Computed values

RhH/Rh(111) by rev-vdW-DF2 -> shortest bond from adsorbate Rh to surface Rh 2.47 Å, smallest bond length between H of the adsorbate and Rh of the surface 1.80 Å, rhodium–hydrogen bond length in the adsorbate 1.67 Å